single layer of SnS-type SnTe, at +2% strain along the armchair axis with the other axis held, uniform polarization reversal at fixed lattice, at the transition state by r2SCAN+rVV10 (remark: not checked against measurements) => minimum bond length d(Sn–Te) for Sn in 5-fold coordination 2.89 Å, longest Sn-Te distance for 5-coordinate Sn 3.40 Å
amorphous InGaZnO4 with a low mass density of 5.24 g cm⁻³, Zn atom (bonded to 5 O; 2.67 Å from the defect) at interstitial H (charge -1; as H on metal; nearest metals In at 1.8 Å, Zn at 2.7 Å, Zn at 2.7 Å, Ga at 2.9 Å and Ga at 3.3 Å) by r2SCAN (remark: such values missed their lab check; a learned potential made the glass; usually not the lowest form at this charge) => QCC C_Q for Zn-67 12.7 MHz, electric-field-gradient (EFG) asymmetry η 0.21